Calculations on LaRhAuGe2 [P4/nmm] with r2SCAN yield a formation energy per atom of -0.83 eV/atom.
With Boltzmann equation in r²SCAN+rVV10, we obtain for Ge3As2P [C2/m] a ratio of coherence conductivity κ_c to total lattice thermal conductivity κ_L at room temperature (BTE with the r2SCAN functional) of 0.00 %, a ratio of κ_L in the most conductive direction to that in the least conductive at room temperature (Boltzmann transport, r²SCAN) of 14.00, a minimum over directions of the lattice thermal conductivity κ_l at room temperature from r2SCAN Boltzmann transport of 2.40 W/m·K, a r2SCAN Boltzmann-equation mean phonon linewidth relative to frequency at room temperature of 0.40 % and an average κ_lat (r2SCAN+vdW, 300 K) of 16.73 W/m·K.
With r2SCAN, we obtain for the (110) surface of Mg2TeO5 [Cmcm] an IP of 7.09 eV.
With r²SCAN+rVV10, we obtain for InSb3S6 [R3m] a density ρ of 4.68 g/cm^3, a decomposition energy (negative if stable) of 66 meV atom⁻¹ and an atomisation energy per atom of 3.32 eV/atom.
Calculations on Fe7Pt (110) [Im-3m] with r2SCAN yield a surface energy γ of 2.37 J m⁻².
Calculations on SrMg2O3 [Immm] (ISPIN = 1) with r2SCAN yield a calculated minimum direct energy gap of 4.10 eV.
With Boltzmann equation in r²SCAN, we obtain for Cu2CdGeTe2S2 [C2] a ratio of coherence conductivity κ_c to total lattice thermal conductivity κ_L at room temperature (BTE with the r2SCAN functional) of 2.06 %, a r2SCAN anisotropy ratio (max/min) of the lattice thermal conductivity κ_L at room temperature of 1.13, a κ_lat along the lowest-conductivity axis (T = 300 K, r²SCAN) of 3.46 W/m·K, a r2SCAN average phonon linewidth-to-frequency ratio at room temperature of 2.3 % and an average κ_L at room temperature (BTE, r2SCAN) of 3.74 W/m·K.
Calculations on the (001) surface of Hf2V2C3 [C2/m] with r2SCAN yield an E_vac − E_F of 3.99 eV.
With r²SCAN+U, we obtain for Li4Ni(PO4)2 [P21/c] a shear modulus G of 29 GPa and a modulus of elasticity of 72 GPa.
With r2SCAN, we obtain for Li4CaZn2 [R-3m] a bulk modulus K of 25 GPa.
With r²SCAN+rVV10, we obtain for chalcopyrite MgSnAs2 (001) a surface energy γ of 0.86 J m⁻².
Calculations on LiLa5Si4ON10 [P1] with Meep, on r²SCAN with the gap of HSE06 yield a WGP extinction ratio at 193 nm of 37.8 dB and a pass-axis transmittance of the wire grid at 193 nm of 24 %.
Calculations on scheelite-type yttrium arsenate [I41/a] with fully quasi-harmonic phonons in HSE06 (with r²SCAN's k-mesh correction) yield a full-QHA orientation-averaged linear expansion coefficient α_L at room temperature with the HSE06 hybrid functional of 7.4 ppm/K.
Calculations on CsHg3Bi [I4mm] with r²SCAN+rVV10 yield a formation energy per atom of -0.23 eV/atom.
Measurements on CuGaS2 (I-42d) find a band gap of 2.44 eV (chalcopyrite). With r²SCAN0, we obtain for chalcopyrite copper gallium sulfide [I-42d] a calculated band-gap energy of 3.23 eV.
With r2SCAN, we obtain for Sc3GaO6 [Cmc21] a density ρ of 4.52 g/cm^3, a decomposition energy (negative if stable) of 61 meV atom⁻¹ and an atomisation energy per atom of 6.55 eV/atom.